{"compound": "elemental silicon (Si)", "system": "substitutional Pb (PbSi), neutral charge state", "method": "PBEsol (partly with r2SCAN force constants) + T-matrix", "remark": "not checked against measurements", "resonance frequency for phonon scattering [THz]": 1.8}
{"compound": "zinc blende carborundum", "system": "Pt dopant on a C site (PtC), q = +1, 1 unpaired spin", "method": "r2SCAN + T-matrix", "remark": "not checked against measurements; the defect's scattering is probably a little low; a weak resonance can come from the cell's size; leaves out scattering by the defect's spin or reorientation", "resonance frequency for phonon scattering [THz]": 2.6}
{"compound": "cubic diamond (carbon)", "system": "substitutional Br (BrC), q = +1", "method": "HSE06 (partly with r2SCAN force constants) + T-matrix", "remark": "not checked against measurements; from a small supercell, whose images affect the defect strongly; the force constants are rough", "resonance frequency for phonon scattering [THz]": 7.5}
{"compound": "aluminium nitride (AlN)", "system": "Ta dopant on an Al site (TaAl), q = +2", "method": "r2SCAN + T-matrix", "remark": "not checked against measurements; the defect's scattering is probably a little low; a weak resonance can come from the cell's size", "resonance frequency for phonon scattering [THz]": 3.3}
{"compound": "wurtzite BeO", "space_group": "P63mc", "system": "P on Be's site, charge +3", "method": "HSE06 (partly with r2SCAN force constants) + T-matrix", "remark": "not checked against measurements; the defect's scattering is probably a little low; a weak resonance can come from the cell's size; from a small supercell, whose images affect the defect strongly; the force constants are rough", "resonance frequency for phonon scattering [THz]": 7.4}
{"compound": "zinc-blende BP", "space_group": "F-43m", "system": "Sn on B's site, charge +1", "method": "HSE06 (partly with r2SCAN force constants) + T-matrix", "remark": "not checked against measurements; from a small supercell, whose images affect the defect strongly", "resonance frequency for phonon scattering [THz]": 3.7}
{"compound": "boron nitride (BN)", "space_group": "F4̄3m", "system": "Na dopant on a B site (NaB), q = +1, spin state 2S = 3", "method": "PBEsol (partly with r2SCAN force constants) + T-matrix", "remark": "not checked against measurements; the defect's scattering is probably a little low; a weak resonance can come from the cell's size; leaves out scattering by the defect's spin or reorientation; from a small supercell, whose images affect the defect strongly", "resonance frequency for phonon scattering [THz]": 4.8}
{"compound": "zinc-blende GeSi", "space_group": "F-43m", "system": "interstitial P, ordered model, charge +1", "method": "HSE06 (partly with r2SCAN force constants) + T-matrix", "remark": "not checked against measurements; from a small supercell, whose images affect the defect strongly; the real, disordered material conducts heat much less well; rough, as an atom is too loosely held to be harmonic", "resonance frequency for phonon scattering [THz]": 0.68}
{"compound": "gallium monoarsenide (GaAs)", "system": "B in an interstitial position (Bᵢ), q = +1", "method": "HSE06 (partly with r2SCAN force constants) + T-matrix", "remark": "not checked against measurements; the defect's scattering is probably a little low; a weak resonance can come from the cell's size; from a small supercell, whose images affect the defect strongly", "resonance frequency for phonon scattering [THz]": 3.8}